revPBE predicts that CoPd (space group P4/mmm) has a net moment of 1.2 μB/atom. In experiments on CoPd (phase not stated), the saturation moment per atom is 1.16 μB.